barium copper hafnium selenide Ba2Cu2HfSe5 in C2/m, No. 12, free carriers (electrons) | r²SCAN with spin–orbit coupling (remark: The undoped crystal's own electrons and holes change the coefficient by 10 μV/K or more up to 10¹⁸ per cm³ at 300 K, up to 10¹⁹ at 600 K and up to 10²⁰ at 900 K, and the second set's often at heavier doping and lower temperature too. Those values hang on the gap, and on giving electrons and holes the same relaxation time. r2SCAN usually makes a gap too narrow. HSE06 gives these bands a gap of 0.67 eV) | highest power factor over relaxation time (with a coefficient of at least 100 microvolt per K, 300 K) 5.1 ×10¹⁰ W/(m K² s)
BaAu2SiSe3S in P1, No. 1, p-type carriers | r²SCAN with spin–orbit coupling (remark: The undoped crystal's own electrons and holes change the coefficient by 10 μV/K or more up to 10¹⁸ per cm³ at 900 K, and the second set's often at heavier doping and lower temperature too. Those values hang on the gap, and on giving electrons and holes the same relaxation time. r2SCAN usually makes a gap too narrow. HSE06 gives these bands a gap of 1.41 eV) | Seebeck coefficient at 600 K (doping 1e+18 per cm³) 507 μV/K | Seebeck coefficient at 600 K (doping 1e+19 per cm³) 310 μV/K | Seebeck coefficient at 600 K (doping 1e+20 per cm³) 131 μV/K